- NH2 adsorbed on the Cu(100)-c(2×2)-Cl adlayer surface (θ_Cl = 0.5 ML, 4-fold hollow sites), not dissociated, surface concentration 0.99E14 cm-2: rev-vdW-DF2 (remark: a bond of the surface opens) shortest adsorbate–surface N–Cu distance 1.94 Å